r2SCAN meta-GGA gives the O_P-Cd_Ga associate in 3C-gallium phosphide (charge -2, Cs symmetry, local vibrational mode: the only one) a share of the mode's kinetic energy (on the defect's O) of 0.90, a share of the mode's kinetic energy (on a Ga 1.87 Å from the defect's O, the higher in share of 2 such) of 0.05, a share of the mode's kinetic energy (on a Ga 1.87 Å from the defect's O, the lower in share of 2 such) of 0.05 and an angle of the motion from a ⟨110⟩ direction (for the defect's O) of 0 degrees.
r2SCAN meta-GGA predicts that the Nᵢ-B_Ga associate in wurtzite gallium nitride in P6₃mc, no. 186 (charge +3, Cs symmetry, local vibrational mode: the 11th highest of 13, in a phonon gap) has a share of the mode's kinetic energy (on an N 1.45 Å from the defect's B) of 0.03.
r2SCAN meta-GGA gives the C_Al defect in 2H-aluminum nitride (charge 0, Cs symmetry, local vibrational mode: the 3rd highest of 3, mostly of atoms other than the defect's C, in a phonon gap) a share of the mode's kinetic energy (on an N 1.50 Å from the defect's C, the higher in share of 2 such) of 0.40, a share of the mode's kinetic energy (on an N 1.50 Å from the defect's C, the lower in share of 2 such) of 0.22 and a share of the mode's kinetic energy (on a nearby Al) of 0.13.
r2SCAN meta-GGA predicts that the Hᵢ-P_Te associate in zincblende cadmium telluride in F4̄3m, no. 216 (charge 0, C3v symmetry, local vibrational mode: the 4th highest of 4) (remark: the structure may be metastable in r2SCAN) has a share of the mode's kinetic energy (on the defect's P) of 0.72, a share of the mode's kinetic energy (on a Cd 2.54 Å from the defect's P, the highest in share of 3 such) of 0.07, a share of the mode's kinetic energy (on a Cd 2.54 Å from the defect's P, the 2nd highest in share of 3 such) of 0.07, a share of the mode's kinetic energy (on a Cd 2.54 Å from the defect's P, the 3rd highest in share of 3 such) of 0.07, a share of the mode's kinetic energy (on the defect's H) of 0.02 and an angle of the motion from a ⟨111⟩ direction (for the defect's P) of 0 degrees.
r2SCAN meta-GGA gives Al on In's site next to N on O's site in bixbyite In2O3 in Ia-3 (charge 0, C1 symmetry, local vibrational mode: the 2nd highest of 3, in a phonon gap) a share of the mode's kinetic energy (on the defect's Al) of 0.18, a share of the mode's kinetic energy (on an O 2.01 Å from the defect's Al) of 0.12, a share of the mode's kinetic energy (on an O 1.97 Å from the defect's Al) of 0.12, a share of the mode's kinetic energy (on the defect's N) of 0.10, a share of the mode's kinetic energy (on an In 2.22 Å from the defect's N) of 0.04 and a share of the mode's kinetic energy (on an O 2.00 Å from the defect's Al) of 0.03.
r2SCAN meta-GGA predicts that the Hᵢ-Be_Ga associate in zincblende gallium antimonide (charge 0, C3v symmetry, local vibrational mode: the 2nd highest of 4, 2-fold degenerate) (remark: less sure, as it changed much with one k-point) has a share of the mode's kinetic energy (on the defect's Be) of 0.94.
r2SCAN meta-GGA gives the Si_Ge-Si_Ge associate in alpha-quartz germanium dioxide (charge 0, C1 symmetry, local vibrational mode: the 12th highest of 16, in a phonon gap) a share of the mode's kinetic energy (on an O 1.62 Å from the defect's Si, the highest in share of 3 such) of 0.23, a share of the mode's kinetic energy (on an O 1.62 Å from the defect's Si, the 2nd highest in share of 3 such) of 0.19, a share of the mode's kinetic energy (on an O 1.63 Å from the defect's Si, the higher in share of 2 such) of 0.11, a share of the mode's kinetic energy (on the other of the defect's two Si) of 0.10, a share of the mode's kinetic energy (on an O 1.62 Å from the defect's Si, the 3rd highest in share of 3 such) of 0.08 and a share of the mode's kinetic energy (on one of the defect's two Si) of 0.06.
r2SCAN meta-GGA predicts that Be on Ga's site next to interstitial H in CuAu-I ordered InGaAs2 in P-4m2 (In and Ga in alternate (001) planes (the real alloy is mostly random), charge 0, Cs symmetry, local vibrational mode: the 6th highest of 6) (remark: the cell may be too small; may lie within the host's longitudinal optical band) has a share of the mode's kinetic energy (on the defect's Be) of 0.74, a share of the mode's kinetic energy (on an As 2.23 Å from the defect's Be) of 0.04 and an angle of the motion from the c axis (for the defect's Be) of 51 degrees.
r2SCAN meta-GGA gives the Hᵢ-P_Si associate in 3C-silicon carbide (3C polytype, charge 0, C3v symmetry, local vibrational mode: the 2nd highest of 4 found about its light atoms) (remark: the defect has a further local mode, which wasn't calculated) a share of the mode's kinetic energy (on the defect's H) of 0.91 and an angle of the motion from a ⟨111⟩ direction (for the defect's H) of 2 degrees.
r2SCAN meta-GGA gives Si on Hf's site next to a vacancy of Hf in HfSiO4 in I41/amd (charge -4, C2 symmetry, local vibrational mode: the 2nd highest of 3 found about its light atoms, in a phonon gap) a share of the mode's kinetic energy (on the defect's Si) of 0.25, a share of the mode's kinetic energy (on an O 1.59 Å from the defect's Si, the higher in share of 2 such) of 0.10, a share of the mode's kinetic energy (on an O 1.59 Å from the defect's Si, the lower in share of 2 such) of 0.10, a share of the mode's kinetic energy (on a nearby Si, the highest in share of 4 such) of 0.09, a share of the mode's kinetic energy (on a nearby Si, the 2nd highest in share of 4 such) of 0.09 and a share of the mode's kinetic energy (on a nearby Si, the 3rd highest in share of 4 such) of 0.06.
r2SCAN meta-GGA predicts that La on Zr's site next to Si on Zr's site in monoclinic ZrO2 in P21/c (charge -1, C1 symmetry, local vibrational mode: the 3rd highest of 3) (remark: may lie within the host's longitudinal optical band) has a share of the mode's kinetic energy (on the defect's Si) of 0.29, a share of the mode's kinetic energy (on an O 1.67 Å from the defect's Si) of 0.24, a share of the mode's kinetic energy (on an O 1.65 Å from the defect's Si) of 0.17 and a share of the mode's kinetic energy (on an O 1.68 Å from the defect's Si) of 0.07.
r2SCAN meta-GGA predicts that Sn on Ge's site next to interstitial F in zinc-blende SiGe in F-43m (an ordered alloy, charge +1, C1 but nearly Cs symmetry, local vibrational mode: the 3rd highest of 5 found about its light atoms, mostly of atoms other than the defect's F) (remark: the defect has a further local mode, which wasn't calculated) has a share of the mode's kinetic energy (on a Si 1.68 Å from the defect's F) of 0.47, a share of the mode's kinetic energy (on a nearby Ge) of 0.09, a share of the mode's kinetic energy (on the defect's F) of 0.03 and a share of the mode's kinetic energy (on a nearby Si) of 0.02.
r2SCAN meta-GGA gives C on O's site next to C on O's site in HfZrO4 in Pc (polar orthorhombic phase, Hf and Zr in alternate (001) planes, charge +4, at a 4-fold site of O, C1 symmetry, local vibrational mode: the 3rd highest of 4) (remark: the structure may be metastable in r2SCAN) a share of the mode's kinetic energy (on an O 1.36 Å from the defect's C) of 0.30, a share of the mode's kinetic energy (on an O 1.37 Å from the defect's C) of 0.30, a share of the mode's kinetic energy (on one of the defect's two C) of 0.26 and a share of the mode's kinetic energy (on the other of the defect's two C) of 0.12.
r2SCAN meta-GGA gives B on Mg's site next to N on O's site in MgO in Fm-3m (charge 0, Cs symmetry, local vibrational mode: the highest of 4, shared by the defect's B and N) a share of the mode's kinetic energy (on the defect's B) of 0.63, a share of the mode's kinetic energy (on the defect's N) of 0.34 and an angle of the motion from a ⟨111⟩ direction (for the defect's B) of 25 degrees.
r2SCAN meta-GGA gives the Si_Hf-C_O associate in ferroelectric orthorhombic hafnium oxide (charge +2, at a 4-fold site of O, C1 symmetry, local vibrational mode: the 3rd highest of 3, shared by the defect's C and Si) (remark: the structure may be metastable in r2SCAN) a share of the mode's kinetic energy (on the defect's C) of 0.39, a share of the mode's kinetic energy (on an O 1.46 Å from the defect's C) of 0.24, a share of the mode's kinetic energy (on the defect's Si) of 0.13, a share of the mode's kinetic energy (on an O 1.68 Å from the defect's Si) of 0.06, a share of the mode's kinetic energy (on an O 1.56 Å from the defect's C) of 0.05 and a share of the mode's kinetic energy (on an O 1.69 Å from the defect's Si) of 0.05.
r2SCAN meta-GGA gives the Hᵢ-V_Cu associate in cuprite (cuprous oxide) (charge 0, C3v symmetry, local vibrational mode: the 4th highest of 5, mostly of atoms other than the defect's H, 2-fold degenerate, in a phonon gap) (remark: may depend on the cell's size and k-points) a share of the mode's kinetic energy (on an O 1.03 Å from the defect's H) of 0.61, a share of the mode's kinetic energy (on a nearby O, the highest in share of 4 such) of 0.08, a share of the mode's kinetic energy (on a nearby O, the 2nd highest in share of 4 such) of 0.06, a share of the mode's kinetic energy (on a nearby O, the 3rd highest in share of 4 such) of 0.06, a share of the mode's kinetic energy (on a nearby O, the 4th highest in share of 4 such) of 0.03 and a share of the mode's kinetic energy (on the defect's H) of 0.03.